CdGaSbTe (R3m, No. 160) / LDA / formation energy from the elements -0.21 eV/atom
PtPdAgMg (Pmmm) / PBEsol / formation energy from the elements -0.44 eV/atom
Sr3Ga2As4 (C2/c) / r2SCAN+D3(BJ) / formation energy from the elements -1.07 eV/atom
barium magnesium oxide Ba3MgO4 (Cmmm, No. 65) / SOGGA / formation energy from the elements -2.36 eV/atom
HgMn4S2Te3 (R3m, No. 160) / MS0 (remark: not the ground state; doubtful: it includes the strain energy of another functional's geometry) / formation energy from the elements -0.49 eV/atom
CdCl2F2Rb2 (I4/mmm, No. 139) / AM05 / formation energy from the elements -2.21 eV/atom
calcium mercury phosphide Ca2HgP2 (I4/mmm, No. 139) / r²SCAN / formation energy from the elements -0.94 eV/atom
cesium palladium telluride Cs2PdTe2 (Immm, No. 71) / WC / formation energy from the elements -0.83 eV/atom
magnesium zinc oxide MgZn5O6 (P3m1, No. 156) / r²SCAN / formation energy from the elements -1.84 eV/atom
strontium calcium iodide SrCaI4 (Cmmm, No. 65) / PET-MAD-S 1.6 (machine-learned potential) / formation energy from the elements -2.04 eV/atom
Zn2AlGa3O8 (R-3m) / r2SCAN+D4 / formation energy from the elements -2.28 eV/atom
Ge3SeSnTe3 (Pm, No. 6) / rVV10 / formation energy from the elements -0.15 eV/atom
NbNi2In intermetallic (Fm-3m, No. 225) / PET-OMat-S (machine-learned potential) / formation energy from the elements -0.18 eV/atom
AlCd2NO2 (Cmc21, No. 36) / r2SCAN+D3(BJ) / formation energy from the elements -1.43 eV/atom
magnesium zinc nitride Mg2ZnN2 (C2/m, No. 12) / optB88-vdW / formation energy from the elements -0.79 eV/atom
Al2BiO8Sb (Immm, No. 71) / LDA / formation energy from the elements -2.29 eV/atom
Pt2Cu3Ni3 (Fmmm) / BEEF-vdW / formation energy from the elements -0.06 eV/atom
YHfRuAg (P4mm) / HSE06 / formation energy from the elements -0.47 eV/atom
MgNb2Ni3 intermetallic (P4/mmm, No. 123) / PBEsol / formation energy from the elements -0.16 eV/atom
cadmium iridium germanide CdIr2Ge2 (I4/mmm, No. 139) / r²SCAN / formation energy from the elements -0.13 eV/atom
lanthanum gallium aluminum nitride LaGa6AlN8 (P-42m, No. 111) / WC / formation energy from the elements -0.84 eV/atom
zinc mercury selenide ZnHgSe2 (P3m1, No. 156) / r2SCAN+D3(BJ) (remark: doubtful: it includes the strain energy of another functional's geometry) / formation energy from the elements -0.51 eV/atom
tin carbide Sn3C (R-3m, No. 166) / rVV10 (remark: doubtful: it includes the strain energy of another functional's geometry) / formation energy from the elements 0.54 eV/atom
TiIrCuAl intermetallic (F-43m, No. 216) / AM05 / formation energy from the elements -0.64 eV/atom